| Crystal | System | Theory | Remark | Result |
|---|---|---|---|---|
| ZrSSe(Se-Zr-S)/ZrSe2 in AbC BcA stacking, ZrSSe on top and its atoms listed from the bottom | stacking written from the bottom layer up, anion sites capitalized, lattice mismatch fully accommodated by strain | optB86b-vdW | not checked against measurements | potential step (top vacuum minus bottom vacuum) 44.0 mV; interlayer C-mode frequency (rigid-layer approximation) 10.2 cm⁻¹; rigid-layer breathing mode frequency 32.5 cm⁻¹ |
| α-In2Se3-like Al2Se3 homobilayer in AbBcA BaCcB registry (bottom layer tetrahedral side down, top layer tetrahedral side up) | stacking listed bottom to top, anions in uppercase | rev-vdW-DF2 | not checked against measurements | potential step (top vacuum minus bottom vacuum) 26.3 mV; interlayer C-mode frequency (rigid-layer approximation) 13.8 cm⁻¹; rigid-layer breathing mode frequency 26.3 cm⁻¹; difference in mean electrostatic potential at the atomic sites (upper layer minus lower) 23.2 mV |
| a bilayer of GaSe-type GaInSe2 (Se-In-Ga-Se from the bottom) on ZrSe2 in AbC BaaB stacking | sites lettered from the bottom, anions in capitals, strained to a common lattice | rev-vdW-DF2 | not checked against measurements | potential step (top vacuum minus bottom vacuum) 211.1 mV; interlayer C-mode frequency (rigid-layer approximation) 10.6 cm⁻¹; rigid-layer breathing mode frequency 27.2 cm⁻¹ |
| bilayer of boron phosphide on WSSe (Se-W-S from the bottom) midway between AbA Ba and AbA Cb stacking | stacking written from the bottom layer up, anion sites capitalized, lattice mismatch fully accommodated by strain | optB86b-vdW | not checked against measurements | potential step (top vacuum minus bottom vacuum) -586.0 mV |